Within DFT-r2SCAN, the (100) surface of Zn3BeSe4 in P-43m is found to have a specific surface energy of 0.66 J m⁻².

The (210) surface of Ag3AlO4 in P-43n was studied in DFT-r2SCAN, where its specific surface energy equals 0.81 J m⁻².

the Ta₂AgLaO₇(1 0 0) surface in P4₁22 was studied in DFT-r2SCAN, where its specific surface energy equals 1.23 J m⁻².

Within DFT-r2SCAN, the Ni₂Y₃(0 0 1) surface in C2/m is found to have a specific surface energy of 0.80 J m⁻².

Within DFT-r2SCAN, the La₂ON(0 0 1) surface in P4/mmm is found to have a specific surface energy of 0.80 J m⁻².

Within DFT-r2SCAN, the ZrMg₄S₅(101̄1) surface in P6₃/mmc (remark: may be polar) is found to have a specific surface energy of 1.13 J m⁻².

the orthorhombic CoTe₂(1 2 0) surface was studied in DFT-r2SCAN, where its specific surface energy equals 0.44 J m⁻².

Within DFT-r2SCAN, the (10-10) surface of Mn2Au2OS3 in P3m1 is found to have a specific surface energy of 0.31 J m⁻².

Within DFT-r2SCAN, the (110) surface of AgCuI2 in I-42d is found to have a specific surface energy of 0.11 J m⁻².

The (010) surface of CsC9 in C2/m was studied in DFT-r2SCAN, where its specific surface energy equals 0.20 J m⁻².

the IrSrBa(011̄2) surface in R3̄m was studied in r²SCAN+rVV10, where its specific surface energy equals 0.57 J m⁻².

Within r²SCAN+rVV10, the (001) surface of P4S3I2 in Pnma is found to have a specific surface energy of 0.16 J m⁻².

The (10-1) surface of Mg4NbV4P15O48 in P1 was studied in r²SCAN+U (remark: perhaps lowered by a distortion), where its specific surface energy equals 0.84 J m⁻².

the FeTbSi₂(1 1 1) surface in P2₁/m was studied in DFT-r2SCAN, where its specific surface energy equals 1.35 J m⁻².

the Cu₃O₄(0 0 1) surface in P1̄ was studied in r²SCAN+U+rVV10 (remark: may be polar), where its specific surface energy equals 1.62 J m⁻².

The (101) surface of V3Ni6Al in P21/m was studied in DFT-r2SCAN, where its specific surface energy equals 2.61 J m⁻².

Within DFT-r2SCAN, the NiGeO₃(101̄7) surface in R3̄ is found to have a specific surface energy of 1.24 J m⁻².

the AgRb₂SbO₄(1 1 0) surface in P4/mmm was studied in DFT-r2SCAN (remark: may be polar), where its specific surface energy equals 1.03 J m⁻².

Within DFT-r2SCAN, the Zn₃Pt(1 0 0) surface in Pm3̄n is found to have a specific surface energy of 1.29 J m⁻².

Within DFT-r2SCAN, the ZnTa₁₃C₁₄(21̄1̄3) surface in R3̄ is found to have a specific surface energy of 1.84 J m⁻².

Within DFT-r2SCAN, the (001) surface of TiIrPt2 in P4/mmm is found to have a specific surface energy of 2.67 J m⁻².

Within DFT-r2SCAN, the Sc₅Sr₂O₉(1 0 2̄) surface in C2/m is found to have a specific surface energy of 1.24 J m⁻².

Within DFT-r2SCAN, the Al₅Pt₂Ir₇Zr₃Ba₂(0 0 1) surface in Amm2 is found to have a specific surface energy of 0.26 J m⁻².

Within r²SCAN+rVV10, the Bi₁₇GdTe₁₇Se₁₈S(1 1 2̄) surface in P1 (remark: perhaps lowered by a distortion) is found to have a specific surface energy of 0.33 J m⁻².